Calculated properties

Sr on Ga's site in wurtzite GaN in P63mc (net spin 2 μB at charge +1 and 1 μB at charge 0) was studied in DD-r2SCAN (remark: such values missed their lab check), where its photoluminescence linewidth at 0 K for recombination of a conduction-band electron with the defect in charge state +1 equals 0.38 eV.
Within rev-vdW-DF2 on r2SCAN+rVV10 geometries, the reaction La-O + H2O → La-OH + H-O of one molecule with one La-O bond in a-LaAlO$_3$ (lowest found in a search over such bonds) (remark: barely checked against measurements; a learned potential made the glass; probably about 0.2 eV too low, to judge by coupled cluster on molecules; the search is unsure in glasses with a metal; the molecule may have easier ways to react; the attacked bond doesn't fully break) is found to have an energy of the transition state with respect to the separated reactants (free molecule and glass) of -0.69 eV.